Calculated properties

IGZO (space group P2/m), Au_{Ga} defect, Ga and Zn ordered in rows, charge 0, atom: O with 1 Ga at 2.03 Å, 2 Zn at 2.03 to 2.04 Å and 1 Au at 2.04 Å, 2.0 Å from the defect / PBEsol ΔSCF on r2SCAN geometries (remark: such values missed their lab check; less sure, as charge may have moved towards the hole) / O 1s BE shift referenced to the same crystallographic site in the pristine host: 0.54 eV / O 1s core-level binding energy shift relative to the average over O sites in the perfect crystal: 0.64 eV